Computed values

We ran r2SCAN, of the electrons alone, at long wavelengths on Mg3V2O8 (Cmce) and found that its refractive index (RI) is 1.890 and its refractive index anisotropy (Δn) is 0.025. We ran PBEsol+U, of the electrons alone, at long wavelengths on ferropseudobrookite (FeTi2O5) and found that its refractive index (RI) is 2.488 and its refractive index anisotropy (Δn) is 0.088.